Simulation summary

CuMg2O3 (Immm, #71), uniaxial strain ∥ [010]: +1.6%, transverse dimensions constant | DFT-PBE | mean nearest-neighbour (NN) spacing 2.124 Å | smallest first-neighbour distance of magnesium 2.115 Å | longest Mg–X distance (X = first-shell neighbor) 2.156 Å
WS2, 2D form, uniaxial Δa/a0 = +4.5% at fixed transverse dimensions, with a the shortest lattice vector | DFT-PBE | mean nearest-neighbour (NN) spacing 2.414 Å | z_max − z_min of the atomic positions 3.094 Å | smallest first-neighbour distance of sulfur 2.414 Å | longest S–X distance (X = first-shell neighbor) 2.446 Å
BiSrCa (Imm2, #44), cell parameters taken from BaSrBi | DFT-PBEsol | mean nearest-neighbour (NN) spacing 3.505 Å | mean first-shell distance ⟨R⟩ for the Ca site 3.638 Å
WMoN2 (P-6m2), +2.4% shear strain between [1-100] and [0001] | DFT-PBEsol | mean nearest-neighbour (NN) spacing 2.140 Å | smallest first-neighbour distance of nitrogen 2.132 Å | longest N–X distance (X = first-shell neighbor) 2.208 Å
ZnMgSiO4 (I212121, #24), applied [010]–[100] shear of +4.5% | DFT-PBEsol | mean nearest-neighbour (NN) spacing 1.736 Å | smallest first-neighbour distance of magnesium 1.957 Å | longest Mg–X distance (X = first-shell neighbor) 1.985 Å
ZrAl4C4 (P-3m1, #164), uniaxial strain ∥ [1-100]: +2%, transverse dimensions constant | DFT-r2SCAN | mean nearest-neighbour (NN) spacing 2.049 Å | smallest first-neighbour distance of aluminum 1.920 Å | longest Al–X distance (X = first-shell neighbor) 2.217 Å
Zn (I-43d) | DFT-r2SCAN | mean nearest-neighbour (NN) spacing 2.657 Å | lattice constant a 5.681 Å | mean distance d_avg of the 8 nearest atoms from the Zn site 2.657 Å
AlGa2InP4 (R3m, #160), cell parameters taken from InGa2AlAs4 | DFT-PBE | mean nearest-neighbour (NN) spacing 2.499 Å | mean distance d_avg of the 4 nearest atoms from the P site 2.538 Å
Zn2Cd3MgTe6 (P3m1, #156), (0001) biaxial strain, ε∥ = +2%, ε⊥ = 0 | DFT-PBEsol | mean nearest-neighbour (NN) spacing 2.757 Å | smallest first-neighbour distance of cadmium 2.817 Å | longest Cd–X distance (X = first-shell neighbor) 2.831 Å
HfZrGeN (R3m, #160), uniaxial strain ∥ [0001]: +3%, transverse dimensions constant | DFT-PBEsol | mean nearest-neighbour (NN) spacing 2.398 Å | smallest first-neighbour distance of nitrogen 2.209 Å | longest N–X distance (X = first-shell neighbor) 2.290 Å
Ti2LaKO6 (Amm2, #38), applied [100]–[001] shear of +3.38% | DFT-PBE | mean nearest-neighbour (NN) spacing 2.051 Å | smallest first-neighbour distance of potassium 2.749 Å | longest K–X distance (X = first-shell neighbor) 3.021 Å
FeP (Pnma, #62), cell parameters taken from FeAs | DFT-PBE | mean nearest-neighbour (NN) spacing 2.321 Å | mean distance d_avg of the 6 nearest atoms from the P site 2.422 Å
enargite (Cu3AsS4), (001) biaxial strain, ε∥ = +1.5%, ε⊥ = 0 | DFT-PBE | mean nearest-neighbour (NN) spacing 2.307 Å | smallest first-neighbour distance of arsenic 2.305 Å | longest As–X distance (X = first-shell neighbor) 2.328 Å
ZnCu2GeTe4 (I-42m, #121), uniaxial strain ∥ [001]: +3%, transverse dimensions constant | DFT-PBEsol | mean nearest-neighbour (NN) spacing 2.582 Å | smallest first-neighbour distance of tellurium 2.552 Å | longest Te–X distance (X = first-shell neighbor) 2.672 Å
TlMo3Te3 (P63/m, #176), uniaxial strain ∥ [0001]: -2.4%, transverse dimensions constant | DFT-PBEsol | mean nearest-neighbour (NN) spacing 2.841 Å | smallest first-neighbour distance of tellurium 2.822 Å | longest Te–X distance (X = first-shell neighbor) 2.829 Å
CdI2, 2D form, in-plane εxx = εyy = -3% | DFT-PBEsol | mean nearest-neighbour (NN) spacing 2.950 Å | z_max − z_min of the atomic positions 3.531 Å | smallest first-neighbour distance of cadmium 2.950 Å | longest Cd–X distance (X = first-shell neighbor) 2.950 Å
ordered MoSe0.75Te1.25 (Pm, #6), (001) biaxial strain, ε∥ = -3%, ε⊥ = 0 | rev-vdW-DF2 | mean nearest-neighbour (NN) spacing 2.604 Å | smallest first-neighbour distance of molybdenum 2.526 Å | longest Mo–X distance (X = first-shell neighbor) 2.714 Å
NaF (Fm-3m, #225), cell parameters taken from AgF | DFT-PBEsol | mean nearest-neighbour (NN) spacing 2.444 Å | mean distance d_avg of the 6 nearest atoms from the Na site 2.444 Å
RuHgAs2 (R3m, #160), cell parameters taken from PbRuAs2 | DFT-PBEsol | mean nearest-neighbour (NN) spacing 2.436 Å | mean distance d_avg of the 4 nearest atoms from the Hg site 2.732 Å
In3Lu (Pm-3m, #221), cell parameters taken from LaIn3 | DFT-PBE | mean nearest-neighbour (NN) spacing 3.390 Å | mean distance d_avg of the 12 nearest atoms from the Lu site 3.390 Å
Nb4Te3SSe4, 2D form, uniaxial strain of +0.8% parallel to the shortest primitive vector | DFT (LDA) | mean nearest-neighbour (NN) spacing 2.563 Å | z_max − z_min of the atomic positions 3.545 Å | smallest first-neighbour distance of selenium 2.553 Å | longest Se–X distance (X = first-shell neighbor) 2.587 Å | in-plane lateral strain -0.020 %
MoWS2Se2, 2D form, in-plane εxx = εyy = +1.6% | DFT-PBE | mean nearest-neighbour (NN) spacing 2.465 Å | z_max − z_min of the atomic positions 3.414 Å | smallest first-neighbour distance of selenium 2.547 Å | longest Se–X distance (X = first-shell neighbor) 2.575 Å
Fe4CeP12 (Im-3, #204), cell parameters taken from CeOs4P12 | DFT (LDA) | mean nearest-neighbour (NN) spacing 2.332 Å | mean distance d_avg of the 6 nearest atoms from the Fe site 2.287 Å
Ni6PtFe (P4/mmm, #123), uniaxial strain ∥ [100]: +3%, transverse dimensions constant | DFT-PBEsol | mean nearest-neighbour (NN) spacing 2.475 Å | smallest first-neighbour distance of platinum 2.549 Å | longest Pt–X distance (X = first-shell neighbor) 2.590 Å